DFT results

1. bare Ir(111) slab, surface Ir atom (bonded to 9 Ir, and to P of the adsorbate; 0.1 Å above the adsorbate-free surface's top heavy atom) beside intact adsorbed PH3, θ = 0.98 nm⁻²: r2SCAN ΔSCF on r2SCAN+rVV10 geometries (remark: its lab check passed, but had no case like this; at best metastable, as a reacted form is lower) Ir 4f7/2 XPS peak position on a Fermi-referenced binding-energy scale calibrated with one measured line 60.73 eV, Ir 4f7/2 core-level shift with respect to the substrate line -0.08 eV, ΔBE_initial(Ir 4f7/2) vs. substrate peak -0.34 eV, final-state component of the Ir 4f7/2 CLS (referenced to the substrate line) 0.26 eV
2. substitutional H on an O site in amorphous indium gallium oxide (In/Ga = 1/2), site-averaged, EF at the CBM, relative to ½O2 and ½H2: HSE06 (relaxed in HSE06) (remark: a learned potential made the glass; not checked against measurements; some of its traps are shallow in r2SCAN, and may ionise in a larger cell) E_form, charge state -1 4.48 eV
3. RuAl (CsCl prototype), Σ3 (111)[1-10] symmetric tilt grain boundary, Ni on Al site, replacing the most tightly squeezed aluminum atom, one solute atom for every 0.62 nm²: DFT-r2SCAN (remark: not checked against measurements) bulk-to-segregation-site energy difference for the solute, substitutional in bulk RuAl as reference (negative = exothermic segregation) -0.32 eV
4. polar orthorhombic (Pca21) Hf0.5Zr0.5O2 with Ti on 6.25% of the cation sites, clamped to the polar phase's (111) plane at +1% biaxial strain, in its own lowest orientation, one quasi-random Hf15Zr15Ti2O64 cell: r2SCAN+rVV10 volume per cation site 33.62 Å3, in-plane film stress, averaged over the two in-plane directions (tensile > 0) 3.0 GPa
5. Cu_2 on clean MgO(100), most stable isomer not lying flat on the surface: r2SCAN+rVV10 minimum intra-cluster Cu-Cu bond length 2.19 Å, shortest interatomic distance to O in the surface 1.89 Å, Q_Bader of the cluster -0.17 e, net spin magnetization of the cluster by Hirshfeld partitioning 0.0 μB, cluster–support adhesion energy, E_adh (gas-phase cluster fixed in the adsorbed geometry as reference, positive for binding) 1.81 eV
6. InGaZnO4 in the amorphous phase, O atom (neighbours Zn at 1.97 Å (which has 4 O), Zn at 1.98 Å (4 O), In at 2.09 Å (5 O), Zn at 2.27 Å (4 O); 2.37 Å from the defect) at an O vacancy (charge 0; the missing O was bonded to 1 In and 3 Zn; nearest metals Zn at 1.7 Å, Zn at 1.9 Å, In at 2.0 Å, Zn at 2.5 Å and Ga at 3.5 Å): r2SCAN ΔSCF (remark: not checked against measurements; a learned potential made the glass; it may ionize in a larger cell) O 1s BE shift vs. mean O BE of the defect-free film -0.36 eV
7. Mo(110) (clean surface), reaction MoCl5 → MoCl5* (between the inhibitors) at a full inhibitor layer of butanal (bound by butanal → C4H7O* + ½ H2; 5.9 per nm²), cell footprint 1.54 nm², gas pressure set to 10 Pa: transition-state theory on optB88-vdW//r2SCAN+rVV10 (remark: not checked against measurements; each molecule is taken to wait as the bound ion; from a constrained structure, not a true saddle; the adsorbed precursor is ionized, so this holds only at about one per cell; the inhibitors move aside, over an unknown barrier; the top may be a constrained point on the way into the layer; with estimated vibrations) Arrhenius activation energy of the surface reaction starting from the adsorbed state at 400 °C 1.06 eV, base-10 logarithm of the unimolecular rate constant from the adsorbed state in s⁻¹ at 400 °C 4.3, log10 of forward reaction events per site per second at 400 °C, disregarding the reverse reaction 2.1
8. amorphous SiO2 with 4.1 OH per nm², band of the bend of CH bonded to two C and Hf (the 4th highest in wavenumber of 5 such; 2 modes per cell) at the reacting site before the step O-H* + O-Hf(C5H5)(NMe2)2* → (O)2Hf(C5H5)(NMe2)* + HNMe2 (earlier: HfCp(NMe2)3 binds at O-H and loses NMe2 as HNMe2), 1.5 nm² cell: rev-vdW-DF2 (remark: not checked against measurements; one small patch, and a learned potential made the glass) IR intensity per cell with the field normal to the surface 0.1 km/mol